First-principles data

CdSnGe2O6(001) surface [C2/c], film 10.5 angstroms in thickness by hybrid DFT (HSE06) => ionisation energy 6.2 eV